Computed values

calcite-type ScBO3 | a thermal average over PBEsol's bands (fitted to HSE06's) | electrons' conductivity mass on HSE06's bands 1.466 mₑ
NdCd6 (P4/mmm) | r2SCAN meta-GGA | energy of formation -0.2 eV/atom
Ag2MgSiS4 (I-42m) | Boltzmann equation in r²SCAN | share of the lattice thermal conductivity that is tunnelling between modes at 300 K by the Boltzmann equation in r2SCAN 18.45 % | ratio of the best direction's lattice thermal conductivity to the worst's at 300 K by the Boltzmann equation in r2SCAN 1.80 | lattice thermal conductivity in its worst direction at 300 K by the Boltzmann equation in r2SCAN 0.77 W/(m K) | mean width of the phonons, as a share of their frequency, at 300 K by the Boltzmann equation in r2SCAN 5.15 % | mean lattice thermal conductivity at 300 K by the Boltzmann equation in r2SCAN 1.18 W/(m K)
tetragonal Ni3La4O8 (I4/mmm, #139) | Boltzmann equation in r²SCAN+U | share of the lattice thermal conductivity that is tunnelling between modes at 300 K by the Boltzmann equation in r2SCAN+U 9.07 % | mean width of the phonons, as a share of their frequency, at 300 K by the Boltzmann equation in r2SCAN+U 2.93 %
trigonal Mg3SeS2 (P-3m1, #164), temperature: 900, bands: hse06, carriers: holes, doping: 19 | strained cells' levels (r²SCAN, without spin-orbit coupling) | holes' deformation potential 3.9 eV
orthorhombic Cd2HgSe2S (Cmc2_1, #36) | strained cells' stresses (r²SCAN+rVV10) | longitudinal modulus, as AMSET was given it 75 GPa
β1-ZnNi | r2SCAN meta-GGA | energy of formation -0.2 eV/atom
cubic Fe3Si (Pm-3m, #221) | r2SCAN meta-GGA | net moment 1.9 μB/atom; vs measured: Fe3Si (D0_3 (AlFe3 type), Fm-3m): saturation moment per atom = 1.21 μB (6.5 K)
ilmenite TiNiO3 | HSE06 hybrid DFT | calculated band gap 4.2 eV
tetragonal CaLi2SiO4 (I-42m, #121), (101) facet | r2SCAN meta-GGA | surface energy 1.2 J/m2
tetragonal InBa2O3Cl (P4/nmm, #129), temperature: 300 | r2SCAN meta-GGA | lattice thermal conductivity in its best direction at 300 K by the Boltzmann equation in r2SCAN 2.75 W/(m K) | mean lattice thermal conductivity with one isotope of each element at 300 K by the Boltzmann equation in r2SCAN 2.15 W/(m K) | share of the heat-carrying phonons' scattering that is by four-phonon collisions at 300 K by the Boltzmann equation in r2SCAN 15.4 % | free path beyond which half of the heat is carried at 300 K by the Boltzmann equation in r2SCAN 18.8 nm | lattice thermal conductivity along a at 300 K by the Boltzmann equation in r2SCAN 2.75 W/(m K) | lattice thermal conductivity along b at 300 K by the Boltzmann equation in r2SCAN 2.75 W/(m K)
orthorhombic PbCd3Ho (Cmmm, #65) | r2SCAN meta-GGA | volume 24 Å³/atom